Computed values

r2SCAN meta-GGA gives NaRuIrO6 (sodium ruthenium iridium oxide) (P21/m, no. 11) a D_calc of 6.84 g/cm³, a formation energy with respect to competing phases of 124 meV atom⁻¹, a cohesive energy Ec of 4.48 eV/atom and an electronic DOS g(EF) of 0.16 per eV per atom.

r2SCAN meta-GGA predicts that La2GeI2 (P-3m1) has an E_form of -1.51 eV/atom.